Simulation summary

Formula, Symmetry, System, Theory, Remark, Calculated electronic band gap [eV], observed
ordered CdTe0.25Se0.75, "P-43m, no. 215", -, HSE06 hybrid DFT, -, 1.45, -
Ba2LaCu2BiO7, "Pmm2, no. 25", -, DFT (PBEsol), -, 0.00, -
PbCO4, I41md, -, r2SCAN meta-GGA, -, 0.28, -
ordered Mg0.75Hg0.25O, "P2/m, no. 10", -, DFT (PBEsol), doubtful: the gap is so narrow that the bands may be crossed or inverted, 0.12, -
ordered HgSe0.4Te0.6, "R3m, no. 160", -, DFT (PBEsol), -, 0.00, -
Ge5Si3, P3m1, -, HSE06 hybrid DFT, -, 0.89, -
zinc-blende AlAs, "F-43m, no. 216", +2.25% [110]/[001] shear strain, DFT (PBE), -, 1.43, "unstrained AlAs (zincblende, F-43m): band gap 2.15 eV (300 K, indirect)"
hexagonal-diamond Ge, "P63/mmc, no. 194", "under uniaxial strain of +2.4% in the [11-20] direction, other dimensions fixed", DFT (PBEsol), -, 0.00, -